Simulation summary

PBE gives a neutral N vacancy in δ′-Ti2N [I41/amd] (30-atom cell) a density of states within about 0.4 eV of the Fermi level of 0.579 states/eV per atom. PBEsol predicts that TiNbO4 [I-4m2] has a density of states within about 0.2 eV of the Fermi level of 0.575 states/eV per atom, a spin polarisation near the Fermi level of 57.96 % and a largest spin moment on one atom of 0.406 μB. r2SCAN predicts that a sheet of SnMgTiTe4 has a density of states within about 0.4 eV of the Fermi level of 0.445 states/eV per atom, a spin polarisation near the Fermi level of 51.06 % and a largest spin moment on one atom of 0.571 μB. PBEsol predicts that a neutral missing In atom (v_In) in orthorhombic InS [Pnnm] (32-atom cell) has a mean outward shift of the defect site's first shell of neighbours of 0.209 Å and a largest shift of a host atom of 0.479 Å. r2SCAN predicts that the (11-20) surface of ilmenite CdSnO3 [R-3] (11.0 Å film) has an ionization energy of 7.0 eV. HSE03 predicts that ordered Mg0.6Hg0.4S0.4Te0.6 [Cm] has a calculated band gap of 1.3 eV. r2SCAN gives the (11-20) surface plane of WNb2CN2 [P3m1] (7.4 Å film) a work function of 4.3 eV. PBEsol gives a thin film exposing the (110) face of PdNi (about 8 Å thick ({100} on the underlying cubic axes), with Cu for the outermost Ni) a magnetic moment of 0.3 μB per atom. LDA gives the (010) surface plane of ordered NiGe0.5Si0.5 [P21/m] (10.1 Å film) (remark: doubtful: it includes the strain energy of another functional's geometry) a surface energy of 2.0 J/m². PBE predicts that Ge3Si3N8 [Imm2] (remark: doubtful) has a formation energy of -0.4 eV per atom. LDA predicts that Ga replacing Si (Ga_Si) in ZrSiC2 [R3m] (1 in 7) (remark: doubtful: it includes the strain energy of another functional's geometry) has a substitution energy of 1.6 eV. PBE gives a neutral missing As atom (v_As) (site 7 of 7) in Ga5In2As7 [P1] (28-atom cell, from the pure elements) a formation energy of 3.0 eV. HSE06@PBE gives the (001) surface plane of ordered K0.8Na0.2Cl [I4/m] (9.2 Å film) an electron affinity of 1.0 eV. PBE predicts that the (11-20) surface plane of ordered Sc0.5Al0.5N [P-6m2] (7.0 Å film) has an ionization energy of 3.4 eV. PBEsol predicts that the (11-20) surface of TlBiSeTe [R3m] (8.7 Å film) has a calculated band gap of 0.8 eV. PBEsol predicts that neutral C at an interstitial site (C_i) in MoAl7 [Pm-3] (32-atom cell) has a largest shift of a host atom of 0.264 Å. PET-OMat-S (machine-learned potential) gives a nanosheet of WNbS4 [Cm] (1 layer) (remark: doubtful: it includes the strain energy of another functional's geometry) a formation energy of -0.9 eV per atom. GFN1-xTB (tight binding) gives Ga2AlBAs4 [Pm] a bulk modulus of 73 GPa. PBEsol gives the (010) surface plane of ordered Ta0.5Nb0.5As0.5P0.5 [Imm2] (10.2 Å film) a surface energy of 2.8 J/m². r2SCAN gives In4O3Te3 [P1] a density of states within about 0.4 eV of the Fermi level of 0.033 states/eV per atom. PBEsol gives SnMg [Pmmn] (remark: doubtful: it includes the strain energy of another functional's geometry) a formation energy of -0.1 eV per atom. PET-OMat-S+D3(BJ) (machine-learned potential) predicts that ScLiSe2 [R3m] has a volume of 25 Å³ per atom. PBE gives Sb replacing Pb (Sb_Pb) in SiPb [P63mc] (1 in 18) a density of states within about 0.4 eV of the Fermi level of 0.186 states/eV per atom. PBEsol gives TiRbCsF6 [P3m1] (remark: without LO-TO splitting) a highest zone-center phonon of 580 cm⁻¹.